Simulation summary

Calculations on a surface Zr atom (bonded to 6 O, and to O of the adsorbate; 1.6 Å below the adsorbate-free surface's top heavy atom) beside reacted BuPO3H2 (split into C4H10O3P (on Zr) and H (on O)) on hydroxyl-covered monoclinic ZrO2(-111) with a bridging OH density of 4.5 × 10¹⁴ cm⁻² (at a coverage of 0.75/nm²) with r2SCAN+rVV10 (remark: other products may be lower) yield a shortest bond length Zr-O of 2.01 Å, a longest bond length Zr-O of 2.30 Å and a bond length Zr-O (to the adsorbate) of 2.52 Å.